Simulation summary

Formula, System, Functional, Remark, Result
alpha-cristobalite SiO2 (101) surface carrying 4.9 × 10¹⁴ single silanols/cm², "band of the Si-O stretch of O bonded to Hf and Si (mixed with the Hf-O stretch of O bonded to Hf and Si; one mode per cell) at the reacting site before the step Hf-O-H* + GaMe3 → Hf-O-GaMe2* + CH4 (earlier: HfCl4 binds at O-H and loses Cl as HCl, then H2O replaces the grafted group's Cl with OH, releasing HCl (three times)), 1.6 nm² surface cell", DFT-PBEsol, such values missed their lab check in r2SCAN+rVV10, harmonic frequency 1036 cm-1
diamond-cubic Ge, "Sn_Ge–Li_i center, at the measured lattice, charge +1, C2v symmetry, local vibrational mode: the highest of 3", DFT-HSE06, -, "ω_harm (64-site cell, 1 k-point) 375 cm-1"
bare Ru(0001), "band of the bend of CH bonded to two C and two Ru (mixed with the skeletal bend at CH bonded to two C and two Ru; bend of CH bonded to two C and Ru; the lower in wavenumber of 2 such; one mode per cell) at the reacting site after the step RuCp2 → Ru(C5H5)* + C5H5*, 1.0 nm² cell", r2SCAN+rVV10, such values missed their lab check in r2SCAN+rVV10; the product may have lower forms, harmonic frequency 786 cm-1
alpha-Al2O3, "C_Al–V_Al center, charge +3, C3 symmetry, local vibrational mode: the 2nd highest of 2, mostly of atoms other than the defect's C", PBEsol at r2SCAN's lattice, "its lab check passed, but had no case like this; the ground state's spin is unsure", harmonic vibrational frequency 1084 cm-1